An In atom (bonded to 5 O; 3.81 Å from the defect) at an O vacancy (charge +2; the missing O was bonded to 3 In and 1 Ga; nearest metals In at 2.4 Å, In at 2.6 Å, Ga at 2.7 Å, In at 3.0 Å and Zn at 3.6 Å) in low-density non-crystalline InGaZnO₄ (mass density 4.75 g/cm³) was studied in HSE06 on r²SCAN geometries (remark: such values missed their lab check, which had only other elements; a learned potential made the glass; the structure isn't a minimum in HSE06; includes a lasting rearrangement of the glass), where its quadrupole coupling constant C_Q of ¹¹⁵In equals 392 MHz.